Simulation summary

With r²SCAN, we obtain for AgAl (Pmmn) (+1.2% biaxial strain in the (010) plane) (remark: doubtful: it includes the strain energy of another functional's geometry) an E_strained − E_unstrained of 4.690 meV atom⁻¹.
With r²SCAN, we obtain for TiVO4 (P2_1/c, monoclinic) (-1.5% (001) biaxial strain) a magnetic moment of 0.17 μ_B/atom.
With GGA-PBEsol, we obtain for L12 Pd3Sn (uniaxially strained by +1% along [111], zero transverse strain) (remark: without LO-TO splitting) a maximum zone-center phonon frequency (no LO-TO splitting) of 204 cm^-1.
With GGA-PBE, we obtain for HgMg3S2Se2 (P3m1, trigonal) a calculated band gap Eg of 1.24 eV.
Calculations on PbSi3C4 (P3m1, trigonal) (ε_[11-20] = -0.75%, uniaxial) with AM05 yield an E_strained − E_unstrained of 0.749 meV atom⁻¹ and a uniaxial normal stress (compression negative) of -2.621 GPa.
With GGA-PBE, we obtain for TaVO5 (Pm, monoclinic) a minimum distance from Ta to its nearest neighbors of 1.907 angstrom and a longest Ta–X distance (X = first-shell neighbor) of 2.163 angstrom.
Calculations on Lu4Co7Ni3Ga4 (R-3m, rhombohedral) with GGA-PBE yield a max. atomic spin moment ms of 1.360 μB.
Calculations on CoPtCu2 (Cmmm, orthorhombic) with EAM (force field) yield a minimum optical phonon frequency ω_min at the Γ point (imaginary modes negative) of 87.78 cm^-1.
With GGA-PBEsol, we obtain for SrCa (P4/mmm, tetragonal) a density of states within about 0.2 eV of the Fermi energy of 1.232 states/eV per atom and an average vF of 2.773 10⁵ m/s.
Calculations on InB3N4 (P-43m, cubic) with vdW-DF2 yield a hole effective mass (harmonic mean over directions) of 0.809 m_e, a G_VRH of 128.9 GPa, a VRH Young's modulus of 325.3 GPa, a second-order elastic constant C11 of 404.5 GPa and a second-order elastic constant C12 of 139.3 GPa.
Calculations on L12 PdFe3 (Pm-3m) with GGA-PBE yield a density of states within about 0.2 eV of the Fermi energy of 1.131 states/eV per atom, an average vF of 3.057 10⁵ m/s, a spin polarisation of the electronic states near the Fermi level of -74.43 % and a max. atomic spin moment ms of 2.766 μB.
With GGA-PBEsol, we obtain for AgCu2Br3 (Cmcm, orthorhombic) (remark: doubtful) a hole effective mass (harmonic mean over directions) of 1.822 m_e.